Simulation summary

compound; symmetry; theory; result
MoO2ICl; Cc; r²SCAN+rVV10; "electron effective mass m* (in-plane) 0.51 m_0; electron density-of-states effective mass 2.9 m_0; effective DOS N_c (T = 300 K) 1.2e+20 cm⁻³; energy separation to the next conduction band 0.16 eV; effective mass (holes) 2.1 m_0; in-plane effective mass of holes 2.6 m_0"
triclinic C10H15ClN4OSZn; P-1; r²SCAN+rVV10; V/N 9.7 Å3/atom